Calculated properties

When the reaction Ru(EtCp)2 → C14H17Ru* + H* (by C-H scission; Ru(EtCp)2 = bis(ethylcyclopentadienyl)ruthenium) at a full inhibitor layer of 3-hexyne (bound by hexyne → C6H9* + ½ H2; 3.4 per nm²) on clean Co(0001) surface (1.47 nm² supercell) is calculated with r²SCAN+rVV10 (remark: an unconfirmed saddle), the QTAIM charge of the reacting Co atom at the transition state is 0.15 e, the QTAIM charge of the reacting C atom at the transition state is -0.17 e and the QTAIM charge of the reacting H atom at the transition state is -0.16 e.